DFT results

Calculations on InNa5O4 [C2/m] with r²SCAN yield an electron effective mass m* of 0.37 m_e. With mBEEF, we obtain for RhScLiSb [F-43m] an electron effective mass m* of 0.46 m_e. With optB88-vdW, we obtain for Mg3Zr2TiN6 [C2/m] (remark: doubtful) an electron effective mass m* of 0.41 m_e. Calculations on SnAu2BaO2Se2 [C2] with r²SCAN yield an electron effective mass m* of 0.47 m_e. With HSE, we obtain for Li4NaNBr2 [R-3m] an electron effective mass m* of 0.34 m_e. With GGA-PBEsol, we obtain for Zn2Cd3SSe4 [Imm2] an electron effective mass m* of 0.08 m_e. Calculations on CdBa2O3 [P-3m1] with EV93 yield an electron effective mass m* of 0.44 m_e. With r2SCAN+D3(BJ), we obtain for AlGa2P2As [P3m1] an electron effective mass m* of 0.37 m_e. Calculations on Sr3AsClBr2 [P4/mmm] with DFT-LDA yield an electron effective mass m* of 0.32 m_e. Calculations on ZnMg4S4Te [I-4] with GGA-PBEsol yield an electron effective mass m* of 0.21 m_e. Calculations on Zn4PbSSe4 [I-4m2] with r²SCAN yield an electron effective mass m* of 0.60 m_e. Calculations on magnesium metasilicate [Ibam] with optB86b-vdW+U yield an electron effective mass m* of 0.50 m_e.